First-principles data

When a substitutional Ga impurity at the Si site in CaF2-type CoSi2 is calculated with DFT (PBEsol) (remark: not checked against measurements), the hydrostatic strain-induced shift in formation energy at ΔV/V = -1.5% is 59 meV, the hydrostatic strain-induced shift in formation energy at ΔV/V = +1.5% is -58 meV, the E_f(ε) − E_f(0) for biaxial strain ε = -2% in the (001) plane is 55 meV, the E_f(ε) − E_f(0) for biaxial strain ε = +2% in the (001) plane is -62 meV, the ΔEf at -1% strain under uniaxial stress along [100] is 9 meV and the ΔEf at +1% strain under uniaxial stress along [100] is -10 meV.